DFT results

compound; case; method; remark; result
hydroxylated α-Al2O3(0001) termination with 15.3 μ-OH/nm²; "Cl atom (in Cl2Ti; bonded to Ti; accepting an H bond from O; one of 2 alike) of the adsorbed product of the step O-H* + O-TiCl3* → (O)2TiCl2* + HCl (earlier: TiCl4 binds at O-H and loses Cl as HCl), areal coverage of 0.73 per square nanometer"; r2SCAN ΔSCF on r2SCAN+rVV10 geometries; "its lab check passed, but had no case like this; the product may have lower forms"; Cl 2p3/2 BE (vs. E_vac of the adsorbate-free surface, one-point calibration to experiment) 202.32 eV
p(2×2)-O/Ir(111) (0.25 ML, fcc hollow); "Cl atom (in C2H6ClSi; bonded to Si, and to Ir of the surface) of reacted SiMe2Cl2 (split into C2H6ClSi (on Ir and O) and Cl (on Ir)), areal coverage of 0.98 per square nanometer"; RPBE ΔSCF on r2SCAN+rVV10 geometries; "its lab check passed, but had no case like this; other products may be lower"; binding energy of the Cl 2p3/2 photoemission line (zero at the Fermi level, calibrated using one measured line) 199.05 eV
silylated SiO2 (α-cristobalite, (101) face) with 2.4 –OSi(CH₃)₃ and 2.4 residual OH per nm²; "Cl atom (bonded to Mo; one of 3 alike) of intact adsorbed MoCl5, areal coverage of 0.61 per square nanometer"; PBEsol ΔSCF on r2SCAN+rVV10 geometries; "its lab check passed, but had no case like this; one of several forms of this termination; less sure, as electrons probably drifted into a level that the hole pulls down"; Cl 2p3/2 BE (vs. E_vac of the adsorbate-free surface, one-point calibration to experiment) 204.24 eV
β-Si3N4(0001) with 6.0 NH2 and 6.0 NH per nm²; "Cl atom (in a molecule with no bond to the surface; bonded to Hf; one of 2 alike) of intact adsorbed HfCp2Cl2, coverage 0.67 per nm²"; HSE06 ΔSCF on r2SCAN+rVV10 geometries; its lab check passed, but had no case like this; Cl 2p3/2 BE (vs. E_vac of the adsorbate-free surface, one-point calibration to experiment) 203.08 eV